At the r²SCAN+U level, CuIrO2 (P63/mmc) shows a formation enthalpy of -0.65 eV per atom. At the r²SCAN level, interstitial He in Sc6AsS5 (C2/m) shows a binding energy (BE) of one additional He atom of -2.37 eV, an excess volume of the cell with one added He atom over the pristine cell of 9.3 Å³ and a change in total magnetization of the cell upon insertion of one He atom of 0.00 μ_B. According to r²SCAN, Ca3Hf7C5O3N2 (P4/mmm) has a magnetic moment per atom of 0.00 Bohr magnetons per atom. At the r²SCAN level, Zr3Ni6Al2 (Im-3m) shows a V/N of 14.2 Å³ per atom. At the HSE06 level, GdLuGaAlO6 (I4_1/a) (remark: without LO-TO splitting) shows a top zone-centre optical mode of 795 cm-1. According to r²SCAN+rVV10, LaIr4Sn3Sb9 (R3) has a magnetic moment per atom of 0.00 Bohr magnetons per atom. At the optB86b-vdW level, boron oxide (R-3) shows a magnetic moment per atom of 0.00 Bohr magnetons per atom. At the HSE06 level, orthorhombic zinc silicon nitride (Pna2_1) shows a calculated E_g^dir of 5.16 eV, a density ρ of 4.90 g/cm³ and an energy relative to competing phases of -184 meV atom⁻¹. At the r²SCAN, from the Fermi surface level, Hf2OsAl3 (P6_3/mmc) shows a mean intraband plasma frequency of 3.03 eV. At the r²SCAN level, Ru3Ge4As3 (211) (Im-3m) (remark: on (211), next to Ru) shows an E_a(H2* dissociation, r2SCAN) of 0.15 eV, an E_TS for H2 dissociation in r2SCAN of -0.39 eV and an E_FS(H2 dissociation, adjacent fragments, r²SCAN) of -0.39 eV. At the PBEsol level, the (110) surface of Ti7Ni3Pt6N3 (Pm-3m) (no spin) shows a surface energy σ of 2.52 J/m^2. According to r²SCAN, Y2PdGa (P2_1/m) has a magnetic moment per atom of 0.00 Bohr magnetons per atom.